Compound	Space group	Method	Remark	ΔH_mix relative to AgNi4Sn (F-43m) and AgAu4Sn (F-43m) [meV per atom]
rhombohedral AgNiAu3Sn	No. 160	DFT-HSE06	doubtful: the cell and its end members may not have kept one structure	27.58